AgIn$_{4}$Ga$_{5}$ intermetallic (space group C2) was studied in r2SCAN meta-GGA, where its mean Ag Bader volume equals 20.1 Å³, its mean In Bader volume equals 23.7 Å³ and its mean Ga Bader volume equals 20.1 Å³.
Within r2SCAN+rVV10, CsI (cesium iodide) (space group Fm$\bar{3}$m) is found to have a mean Cs Bader volume of 42.5 Å³ and a mean I Bader volume of 64.2 Å³.
barium indium vanadium oxide (Ba$_{2}$InV$_{3}$O$_{11}$) (space group P2$_{1}$/c) was studied in r2SCAN meta-GGA, where its mean Ba Bader volume equals 23.4 Å³, its mean In Bader volume equals 12.6 Å³, its mean V Bader volume equals 7.5 Å³ and its mean O Bader volume equals 15.5 Å³.
Within r2SCAN+rVV10, Ba$_{3}$RhZn intermetallic (space group Pmmn) is found to have a mean Ba Bader volume of 36.6 Å³, a mean Rh Bader volume of 39.4 Å³ and a mean Zn Bader volume of 38.0 Å³.
Within r2SCAN+rVV10, strontium scandium hafnium arsenide (Sr$_{2}$ScHfAs$_{4}$) (space group P2/m) is found to have a mean Sr Bader volume of 19.0 Å³, a mean Sc Bader volume of 11.4 Å³, a mean Hf Bader volume of 14.6 Å³ and a mean As Bader volume of 33.4 Å³.
copper palladium fluoride (CuPd$_{3}$F$_{9}$) (space group Cc) was studied in r2SCAN+U, where its mean Cu Bader volume equals 10.4 Å³, its mean Pd Bader volume equals 15.9 Å³ and its mean F Bader volume equals 13.8 Å³.
monoclinic CeFr$_{3}$F$_{7}$ (space group No. 8) was studied in r2SCAN+U, where its mean Fr Bader volume equals 41.7 Å³, its mean Ce Bader volume equals 15.4 Å³ and its mean F Bader volume equals 17.3 Å³.
Within r2SCAN meta-GGA, La5Ni5Cu2 (space group C2/m) is found to have a mean La Bader volume of 23.0 Å³, a mean Ni Bader volume of 20.5 Å³ and a mean Cu Bader volume of 17.9 Å³.
Mo$_{2}$RhIr intermetallic (space group Pmm2) was studied in r2SCAN meta-GGA, where its mean Mo Bader volume equals 13.0 Å³, its mean Rh Bader volume equals 15.3 Å³ and its mean Ir Bader volume equals 17.2 Å³.
thallium iron chloride (TlFe$_{2}$Cl$_{6}$) (space group C2) was studied in r2SCAN+U+rVV10, where its mean Tl Bader volume equals 32.7 Å³, its mean Fe Bader volume equals 12.5 Å³ and its mean Cl Bader volume equals 32.9 Å³.
radium magnesium ruthenium oxide (Ra$_{2}$MgRuO$_{6}$) (space group Fm$\bar{3}$m) was studied in r2SCAN meta-GGA, where its mean Ra Bader volume equals 23.2 Å³, its mean Mg Bader volume equals 4.9 Å³, its mean Ru Bader volume equals 9.3 Å³ and its mean O Bader volume equals 12.7 Å³.
Within r2SCAN+rVV10, 1T-chromium ditelluride is found to have a mean Cr Bader volume of 11.9 Å³ and a mean Te Bader volume of 33.0 Å³.